HfHCpCl adsorbed on Hf/N-terminated HfN(100) was studied in RPBE//rev-vdW-DF2 (remark: the same calculation in rev-vdW-DF2 missed its lab check), where its formation energy ΔEf with respect to solid hafnium and gaseous CH4, HCl and H2 equals 2.97 eV. thermal ALD of Mo2N on Mo/N-terminated β-Mo2N(001) from Mo(CO)6, then NH3, then H2 (doses: 10 Pa for 2 s then 100 Pa for 10 s then 100 Pa for 10 s, with 5 s purges) was studied in a mean-field microkinetic model on RPBE//rev-vdW-DF2 (worse than guessing on published processes) (remark: this model missed its lab check; the model lacks some of a nitride's states, so a lack of growth may be false; growth from the precursor alone may be false; the model has no sink for the precursor's carbon, so any that stays limits growth; saturation is unsure, as dense layers rebuild the surface; unlimited, CVD-like growth from an endless supply of gas, off the film's composition, with solid Mo2C favoured; the precursor alone deposits more if its residues can form a compound; not yet steady), where its net areal density of Mo atoms added per cycle at 200 °C equals 28 atoms/nm², its net areal density of N atoms added per cycle at 200 °C equals 0.12 atoms/nm², its net areal density of Mo atoms added per cycle at 300 °C equals 12 atoms/nm² and its net areal density of N atoms added per cycle at 300 °C equals 1.2 atoms/nm². Within r2SCAN, Sc-site Mg at the [001] symmetric tilt Σ5 (310) boundary in the L1₂ intermetallic Al3Sc (one solute per 1.06 nm² of GB, occupying the Sc site that is most compressed) (remark: not checked against measurements) is found to have a solute segregation energy, referenced to a substitutional site in bulk Al3Sc (negative values favour segregation) of -0.12 eV. Within PBEsol on HSE06 geometries, an interstitial Ir atom in beta-trisilicon tetranitride (charge +2, spin 1/2, about Ci symmetry, nucleus: N with 3 Si at 1.78 to 1.80 Å and 1 Ir at 2.26 Å, 2.26 Å from the atom with the most spin, mean of 2 alike) is found to have a ¹⁴N Fermi contact hyperfine constant of 2.37 MHz, a ¹⁴N anisotropic hyperfine constant b (A∥ = a + 2b) of 0.45 MHz, a CQ(¹⁴N) of 0.90 MHz and a net unpaired spin inside the atomic Voronoi polyhedron of 0.004 electrons. A pair made of substitutional Hf on the Al site and substitutional Si on the Al site in θ-aluminum(III) oxide in #12 (charge +1, spin 1/2, on the Al site with 4 O at a mean 1.77 Å and the Al site with 6 O at a mean 1.93 Å, about Cs symmetry, nucleus: Si with 4 O at 1.63 to 1.66 Å, part of the defect, 3.23 Å from the atom with the most spin) was studied in r2SCAN on HSE06 geometries (remark: this charge is never the stable one), where its net unpaired spin inside the atomic Voronoi polyhedron equals 0.002 electrons. Within PBEsol ΔSCF on r2SCAN+rVV10 geometries, a Zr atom (bonded to 4 Cl, and to 2 O of the surface) of intact adsorbed ZrCl4 on bare monoclinic HfO2(001) (coverage 0.95 per nm²) (remark: its lab check passed, but had no case like this; the surface is metastable, as it has a lower form; partly dissociated, with a bond stretched by over 18%; its calibration, in a metal, may not carry over; a bond of the surface opens; less sure for a transition metal in a compound) is found to have a Zr 3d5/2 binding energy (referenced to the vacuum level of the adsorbate-free surface, calibrated to one measured line) of 187.21 eV. Within RPBE on rescaled rev-vdW-DF2 geometries, Sc-doped Ti(0001) (one substitutional dopant, site 2.2 Å below the surface) (remark: the same calculation in rev-vdW-DF2 missed its lab check on pure metals; magnetic, but relaxed without spin) is found to have a substitution energy of Sc for Ti relative to bulk Sc and bulk Ti of 0.37 eV and a seg. energy (ref. like site at depth 4.5 Å, negative favors this site) of 0.13 eV. the vapor-phase abstraction reaction of AlH(CH3)2 with fluorine atoms producing Al(CH3)2 and HF was studied in ωB97X-D3(BJ), where its Hirshfeld partial charge on the Al atom of the first product equals 0.37 e, its interatomic distance R(F-H) of the newly created bond in the second product equals 0.93 Å, its Mayer's bond order for the new fluorine-hydrogen bond in the second-listed product equals 0.97 and its charge on the fluorine centre in the second product by Hirshfeld partitioning equals -0.22 e. Within HSE06, C on O's site next to La on Zr's site in HfZrO4 in Pc (an ordered alloy, in its lowest form at each charge) (remark: the supercell may bias an open shell's anisotropy; not checked against measurements) is found to have an algebraically smallest eigenvalue of Pij, the elastic dipole tensor, in the 0 charge state (positive if the crystal expands) of 15.4 eV, an intermediate eigenvalue of the elastic dipole tensor in charge state 0 (positive for lattice expansion) of 21.7 eV and an elastic dipole tensor, max. principal value (q = 0, > 0 for expansion) of 26.3 eV. The band of the bend of CH bonded to two C and two Mo (mixed with the C-C stretch of CH bonded to two C and two Mo; C-C stretch of CH bonded to two C and Mo; the 2nd highest in wavenumber of 7 such; one mode per cell) at the reacting site before the step C5H5* + H* → CpH (earlier: CpH dissociates at a bond to H) on bare Mo(110) surface (1.1 nm² surface cell) was studied in r2SCAN+rVV10, where its band composition (share of the assigned motion) equals 52 %. Within RPBE//r2SCAN+rVV10, Cl/Au(111) with 3.4 Cl atoms nm⁻² adsorbed on the originally clean surface (0.87 nm² supercell) (remark: r2SCAN+rVV10 missed its lab check on level shifts) is found to have a work function (WF) of 5.54 eV and a ΔΦ relative to the unmodified surface of 0.54 eV. the aqueous cleavage of the Si-O bond of SiH(GeH3)2-OH (a cluster model of SiGe) by water (3 further explicit waters, in pure water, associative path) was studied in LC-ωPBE-D3(BJ)/SMD//B3LYP-D4 (remark: this method missed its lab check; in ωB97M-V/SMD it lies below a neighboring minimum, so is no barrier from that side), where its relative Gibbs free energy of TS1 (Si-O bond forming and 2 H transfers, 25 °C, separated reactants set to zero) equals 89.4 kJ mol⁻¹ and its Gibbs energy change from the separated reactants to transition state 2 (Si–O bond scission accompanied by 2 hydrogen transfers) at 25 °C equals 88.8 kJ mol⁻¹. Within r2SCAN ΔSCF, a pair made of substitutional Ca on the Al site and a N monovacancy in 2H-aluminium nitride (charge -2, atom: Al with 3 N at 1.92 to 1.98 Å, 1.9 Å from the defect) (remark: such values missed their lab check, which had only other elements) is found to have an Al 2p core-electron binding energy shift (ΔCEBE) relative to the pristine lattice of -1.72 eV, an initial-state term of ΔEB(Al 2p) (defective minus perfect crystal) of -1.12 eV and a final-state contribution to the Al 2p core-level shift relative to the perfect crystal of -0.60 eV. an excess W atom in non-crystalline HfAl2O5 (total cell charge +3, mean over cells of the lowest-energy site) was studied in r2SCAN (remark: this method missed its lab check; a learned potential made the glass), where its separation of the tungsten atom from its closest neighbor equals 1.85 Å. a regular O atom near the interface of amorphous Al2O3 on SnO(001) (6.0 Å into the amorphous Al2O3 from interface 1, total charge +1, reaction: O-H → H on another O, sought towards the channel's middle) was studied in HSE06+D3(BJ) (remark: one path at one site in one model; not checked against measurements), where its energy barrier from the initial state to the transition state equals 0.63 eV. Within HSE06 on r2SCAN geometries, Si3Ge (space group P-4m2) in which Be replaces 2.08% of the Si atoms (7.5×10²⁰ cm⁻³) (ordered alloy host, neutral dopants in a periodic supercell, site with 2 Si and 2 Ge neighbors, lattice fixed at undoped r2SCAN values, C2v site, without spin-orbit coupling) (remark: this method missed its lab check; another form is close in energy, and other methods may prefer it) is found to have a conductivity effective mass of the undoped host with the same number of holes in the rigid-band model of 0.375 m_0 and an unscreened plasma energy of the undoped host in the rigid-band approximation at the same hole concentration of 2.36 eV. Zr(CH3)Br3* splitting into ZrBr3* and CH3* on the (110) facet of D0₂₃-ZrAl3, Al-terminated was studied in harmonic transition-state theory on r2SCAN+rVV10//rev-vdW-DF2 (remark: the same calculation in rev-vdW-DF2 missed its lab check on barriers; the saddle has no imaginary mode on a rigid slab), where its base-10 logarithm of the forward reaction rate constant in s⁻¹ at 200 °C equals 6.7, its base-10 logarithm of the forward reaction rate constant in s⁻¹ at 300 °C equals 7.9, its base-10 logarithm of the forward reaction rate constant in s⁻¹ at 400 °C equals 8.8 and its log10 kb (s⁻¹ per site, unit coverages) at 300 °C equals 11.5. An O vacancy with one H 3.9 Å away (charge 0; as H on metal; the missing O was bonded to 1 In and 2 Ga; the metals nearest to the vacant site are Ga at 1.4 Å, In at 2.2 Å, In at 2.5 Å, In at 2.6 Å and In at 3.6 Å) in a-InGaO (In:Ga = 3:1) was studied in HSE06 (remark: not checked against measurements; a learned potential made the glass), where its energy measured from the midpoint of the two neighbouring charge states' energies (never thermodynamically stable if positive) equals 1.41 eV. Within r2SCAN, an O atom (bonded to 2 Ga and 1 Zn; 3.00 Å from the defect) at an O vacancy with one H 4.1 Å away (charge -1; as H on metal; the missing O was bonded to 2 Ga and 1 Zn; the metals nearest to the vacant site are Zn at 1.3 Å, Ga at 1.4 Å, Ga at 2.5 Å, Ga at 3.3 Å and Ga at 3.7 Å) in a-GaZnO (Ga:Zn = 2:1) (remark: not checked against measurements; a learned potential made the glass; metals trap two of the electrons; includes a lasting rearrangement of the glass; without the cell's charged background, about 0.2 eV higher per unit of positive charge; with the core hole its sign may differ) is found to have an initial-state oxygen 1s core-electron binding energy minus its mean value in the film without defects of -0.04 eV and an initial-state O 1s core-level binding energy shift relative to the same atom in the defect-free structure of -0.03 eV. Within HSE06 on r2SCAN geometries, interstitial Cu at the Ga core of the Lomer edge dislocation in GaAs in F-43m (Burgers vector 1/2⟨110⟩, line along ⟨110⟩, glide plane (001), core structure: 5/7 ring, one defect per 16.0 Å of line) (remark: not checked against measurements; the crystal between the cell's cores is strongly sheared) is found to have a stable q (core site, EF 47% of the way from VBM to CBM) of 1 e and a ground-state charge of the defect in bulk material away from the dislocation, Fermi level 47% of the gap above the valence band edge of 1 e. Li/Al co-substituted wurtzite ZnO with cation-site fractions of 8.33% Li and 8.33% Al (zero stress, single Zn40Li4Al4O48 SQS, homogeneous polarization switching via the nonpolar h-BN-like phase) was studied in LDA (remark: the same calculation in r2SCAN+rVV10 missed its lab check; real films switch at far lower fields), where its forward intrinsic coercive field (maximum-slope estimate from the switching path) equals 15.6 MV/cm and its intrinsic coercive field from the maximum slope of the switching path, backward equals 14.7 MV/cm. An O atom (bonded to 1 Ga and 2 Zn; 3.97 Å from the defect) at interstitial H (charge -1; as a hydroxyl; nearest metals Zn at 2.4 Å, Zn at 2.5 Å, Zn at 2.5 Å, Ga at 2.5 Å and Zn at 2.9 Å) in amorphous In-Ga-Zn-O (In:Ga:Zn = 1:1:2) was studied in LAK on r2SCAN geometries (remark: such values missed their lab check; a learned potential made the glass; it may ionize in a larger cell; metals trap two of the electrons, and in HSE06 such forms are almost never as stable as charge +1; the sign means little, as η is near 1), where its ¹⁷O quadrupole coupling C_Q (eQV_zz/h) equals 3.09 MHz. Within rev-vdW-DF2, the reaction AlH3(N(CH3)3)* → AlH3* + N(CH3)3* on Al-terminated γ-TiAl(110) precovered with 17.5 Al per nm² (1.37 nm² cell) (remark: this method missed its lab check on clean surfaces' barriers) is found to have a forward barrier Ea,fwd, referenced to the adsorbed reactant of 0.90 eV, a TS energy vs. gas-phase reactant of -0.42 eV and a ΔEa,app (covered − clean), with gas-phase reference states of 0.47 eV. β-Ga2O3 (C2/m) with I on 5.56% of the O sites (3.2×10²¹ cm⁻³) (periodic array of neutral dopants, site beside 3 Ga (1 of them tetrahedral), at the undoped r2SCAN lattice, no spin-orbit coupling) was studied in TASK on r2SCAN geometries (remark: not checked against measurements; the valence band edge is ill-defined), where its calculated mean energy of the second-lowest impurity band in the gap relative to the VBM equals 0.62 eV, its calculated lowest energy of the second-lowest impurity band in the forbidden gap, measured from the valence-band maximum equals 0.42 eV, its calculated upper edge of the second-lowest dopant-induced band in the band gap above the valence-band maximum equals 0.94 eV, its filling of the second-lowest impurity band in the gap equals 100 %, its localisation on I of the next-to-lowest impurity band in the gap equals 38 % and its share of the second-lowest impurity band in the gap residing on I's neighboring atoms equals 5 %. The etch step HCl(g) → Cl (on 1 Y) + H (on 1 O) (HCl splitting its H-Cl bond, starting over Y and O) on fluorinated bixbyite Y2O3(111), with 9.3 F per nm² (1.94 nm² cell) was studied in RPBE//r2SCAN+rVV10 (remark: not checked against measurements; the surface has many forms, and lower ones may exist), where its reaction energy from the separated reactants to the product equals -0.95 eV. Within rev-vdW-DF2, the reaction Co(iPr-dad)2(g) + 3/2 Al(CH3)2Cl(g) → CoAl(s) + 1/2 AlCl3(g) + 13/6 CH3CHCH2(g) + 5/2 C2H4(g) + 4 HCN(g) + 7/2 CH4(g) (iPr-dad: 1,4-diisopropyl-1,4-diazabutadiene) (remark: this method missed its lab check, putting depositions too far uphill) is found to have a reaction energy (electronic) of 5.91 eV, a reaction free energy ΔG(T = 200 °C, pi = 1 bar for each gas) of -2.31 eV, a reaction free energy ΔG(T = 300 °C, pi = 1 bar for each gas) of -3.85 eV and a reaction free energy ΔG(T = 400 °C, pi = 1 bar for each gas) of -5.37 eV. Within r2SCAN with semicore states, an In atom (bonded to 6 O at 2.12 to 2.38 Å) in amorphous In-Ga-Zn-O (In:Ga:Zn = 2:1:3) (pristine structure from quench run 6) (remark: such values missed their lab check, which had only other elements; a learned potential made the glass) is found to have a C_Q(¹¹⁵In) of 197 MHz. A free-standing 0.67 nm thick (100) film of NbP in I41md (4 atomic layers, with 2.6 O atoms/nm² adsorbed in an ordered layer on the top face) was studied in r2SCAN (remark: not checked against measurements; magnetic here, unlike the bulk, perhaps spuriously), where its [E(slab + n O) − E(slab) − (n/2) E(O2)]/n without ZPE equals -5.28 eV. Sc/Cl co-substituted polar orthorhombic Hf0.5Zr0.5O2, Sc at 6.25% of the cation sublattice and Cl at 3.12% of the anion sublattice (at zero stress, single quasirandom Hf15Zr15Sc2O62Cl2 supercell without domain walls, tensor axes: 1 long axis, 3 along P (P = 0 in fluorite)) was studied in PBEsol (remark: not checked against measurements), where its d33 piezoelectric coefficient equals -3.0 pm/V, its d31 piezoelectric coefficient equals -2.8 pm/V, its d32 piezoelectric coefficient equals -2.6 pm/V, its d15 piezoelectric coefficient equals -3.6 pm/V, its d24 piezoelectric coefficient equals 8.1 pm/V and its substrate-clamped piezoelectric response d33,f along c equals -4.68 pm/V. initially bare 4H-SiC(11-20), after adsorbing 0.9 S per nm² (1.07 nm² cell) was studied in r2SCAN+rVV10 (remark: from a provisional projection), where its mean ICOHP of the intact Si–C back bonds before modification, for surface Si bonded to 1 S of the added atoms equals -8.46 eV and its post-modification mean ICOHP of surviving back bonds to C at surface Si bonded to 1 added S equals -7.50 eV. As_Si at the coincidence interface of tetragonal MoSi2(110) with wurtzite AlN(000-1) terminated by N (0.71 nm² of interface per solute atom, surface cell ratio 4:9, relative rotation 0.1°, residual AlN strain -2.8% / -3.1%) was studied in PBEsol (remark: the same calculation in r2SCAN missed its lab check; an idealized interface, with no sites tried inside the AlN; the conductor would break within itself first; the fracture surfaces are metastable), where its solute-induced change in the work of separation per solute atom in the Rice-Wang model, solute on the MoSi2 side after fracture (negative = embrittling) equals -1.20 eV. Within PBEsol, Al_2/(2×1)-O/W(110) (θ_O = 0.5 ML, O at 3-fold hollow sites) (energetically lowest form found, including reactive binding to the surface) (remark: the same calculation in r2SCAN+rVV10 missed its lab check; it reacts with the surface, and a lower structure may well be missing) is found to have a binding energy per atom relative to isolated adatoms (positive = bound) of 0.54 eV, an E_form per atom (vs. bulk metal) of -0.13 eV and an average energy per atom needed to remove all atoms of the cluster from the surface to vacuum as free atoms of 3.94 eV.